First-principles data

bare m-ZrO2(-111) surface, surface Zr atom (bonded to 6 O, and to Cl of the adsorbate; 0.9 Å below the adsorbate-free surface's top heavy atom) beside the adsorbed product of the step MoO2Cl2 → MoO2Cl* + Cl*, adsorbate coverage of 0.75 per nm²
functional: PBEsol ΔSCF on r2SCAN+rVV10 geometries
remark: its lab check passed, but had no case like this; its calibration, in a metal, may not carry over; the product may have lower forms; less sure for a transition metal in a compound
binding energy Eb of the zirconium 3d5/2 level with respect to the vacuum level of the surface without adsorbates (calibrated to one measured line): 186.78 eV